Simulation summary

Ag4InSn2Sb (space group Pmm2) by r²SCAN (remark: doubtful: it relaxed to a cell whose proportions differ from the given one's by over 8%) => density of states within about 0.2 eV of the Fermi level 0.353 states/eV per atom